First-principles data

Within TASK, a complex of one oxygen vacancy and 2 hydrogen atoms near the interface of orthorhombic-phase Hf0.5Zr0.5O2(100) on amorphous Al2O3 (0.7 Å from interface 1 on the amorphous Al2O3 side) (remark: one site in one model; a metastable level in HSE06; the passivant doesn't stay bonded at the defect; the same calculation in HSE06 missed its lab check) is found to have a transition level above valence band of orthorhombic Hf0.5Zr0.5O2 (+4/+3) of 3.77 eV.

Within HISS, Si_Hf near the o-Hf0.5Zr0.5O2(100)/a-SiO2 interface (4.5 Å on the Hf0.5Zr0.5O2 (orthorhombic) side of interface 1, site bonded to 7 oxygen atoms) (remark: one site in one model; the same calculation in HSE06 missed its lab check) is found to have a transition level above valence band of orthorhombic Hf0.5Zr0.5O2 (0/-2) of 5.81 eV.